otherwise bare AlAs(110), reaction PHC(CH3)3* → PH* + H* + CH2C(CH3)2(g) (β-hydride elimination; the group's β H atom goes to a surface As atom that is bonded to its site) at two bonded surface atoms (Al-PHC(CH3)3 and As-H), 1.36 nm² cell
functional: r2SCAN+rVV10
H-As bond length of the newly formed bond in the product: 1.51 Å